DFT results

Compound & Space group & Functional & Result \\
\hline
C$_{12}$H$_{10}$Br$_2$CdN$_4$S$_2$ & C2/c & r2SCAN+rVV10 & electron DOS mass m$_{de}$ 16 m0; conduction-band effective DOS at 300 K 1.6e+21 cm⁻³; spacing of the two lowest CBs 0.00 eV; hole eff. mass 3.2 m0; hole density-of-states effective mass 4.1 m0; N$_v$ at 300 K 2.1e+20 cm⁻³ \\
Br9 K2 Nb3 & C2/m & r2SCAN+rVV10 & d$_{NN}$(Nb–Br) 2.59 angstrom; d$_{NN}$(K–Br) 3.15 angstrom \\
Au5 Cu6 Mn1 & Immm & r2SCAN meta-GGA & number of electrons in occupied 3d states per Mn atom 5.5; centre of gravity of the occupied Mn 3d states with respect to the Fermi energy -3.43 eV; number of electrons in occupied 3d states per Cu atom 9.8; centre of gravity of the occupied Cu 3d states with respect to the Fermi energy -2.65 eV; number of electrons in occupied 5d states per Au atom 9.7; centre of gravity of the occupied Au 5d states with respect to the Fermi energy -4.99 eV \\
Sc4Ru2RhGa & R-3m & r2SCAN meta-GGA & K$_0$ 135 GPa \\
Sr2ZnO2Br2 & I4/mmm & r2SCAN+rVV10 & VB1–VB2 splitting 1.47 eV \\
Ce2 S5 & P4$_2$/nmc & r2SCAN meta-GGA & net magnetic moment μ 0.00 μB per atom \\
Bi4 O11 V2 & Cm & r2SCAN meta-GGA & d$_{NN}$(V–O) 1.64 angstrom; d$_{NN}$(Bi–O) 2.19 angstrom \\
Ag5 Pd2 Sr4 & P2/m & r2SCAN meta-GGA & worst-axis ρ$_{0λ}$ 26.3 ×10⁻¹⁶ Ω m² \\